crystal & space group & case & functional & remark & result \\
\hline
TiSi2 & Cmcm & Bi migration by the vacancy mechanism, on Si's site, paired with a vacancy of Si, axes a < c < b & r²SCAN & not checked against measurements; activation energies built on it missed their lab check & migration barrier (within the (010) plane) 1.37 eV; upper bound on the migration barrier (in all three dimensions) 2.97 eV; top of the highest hop in which the guest moves (above the lowest guest-vacancy pair) 0.58 eV \\
cubic calcium fluoride & Fm-3m & migration of the Ag interstitial, path: the lowest for long-range travel, charge +1 & PBEsol & depends on the cell's size; an unconfirmed saddle; not checked against measurements & migration barrier 2.01 eV; migration volume (positive if pressure raises the barrier) 11.6 Å³; slope of the migration barrier with tensile biaxial strain in the (001) plane (minimum over orientations) -105 meV/%; slope of the migration barrier with tensile biaxial strain in the (001) plane (maximum over orientations) -60 meV/%; slope of the migration barrier with tensile strain under uniaxial stress along [110] (minimum over orientations) -108 meV/%; slope of the migration barrier with tensile strain under uniaxial stress along [110] (maximum over orientations) 77 meV/% \\
theta-Al2O3 & C2/m & Fe migration by the interstitial mechanism, path: the lowest for long-range travel along one line, charge +3 & PBEsol & not checked against measurements & migration barrier 0.52 eV \\
diffusion of the pair of substitutional Si and a vacancy on Rh sites in bulk CsCl-type RhAl & - & - & r²SCAN & not checked against measurements & migration barrier 3.54 eV \\